formula & case & theory & remark & result \\
\hline
a free-standing (011) film of 10 cation layers cut from polar orthorhombic (Pca21) HfO2 & polar axis c, bare & one-shot HSE06 on r2SCAN+rVV10 orbitals and geometries & not checked against measurements; it may have no barrier to the lower form; only metastable; the k-mesh can miss a band edge & ionisation energy (polarization's positive face) 4.14 eV; ionisation energy (polarization's negative face) 7.07 eV; electron affinity (polarization's positive face) 1.46 eV; electron affinity (polarization's negative face) 4.39 eV; calculated band gap (counting any surface states) 2.7 eV \\
free-standing (011) slab of polar orthorhombic (Pca21) ZrO$_2$ with 8 cation layers & P ∥ c, 1 HF(ads) per face, 38 Å² cell & one-shot HSE06 on r2SCAN+rVV10 orbitals and geometries & this method missed its lab check; it may have no barrier to the lower form; sensitive to the arrangement of H; only metastable; the k-mesh can miss a band edge & ionisation energy (from the bulk band edge, polarization's positive face) 7.77 eV; ionisation energy (from the bulk band edge, polarization's negative face) 9.57 eV \\
unsupported 7-cation-layer Hf$_{0.5}$Zr$_{0.5}$O$_2$ (010) slab cleaved from the monoclinic P21/c phase & alternately stacked hafnium and zirconium planes, uncoated & one-shot HSE06 on r2SCAN+rVV10 orbitals and geometries & this method missed its lab check; the k-mesh can miss a band edge & ionisation energy (from the bulk band edge, mean of both faces) 8.90 eV \\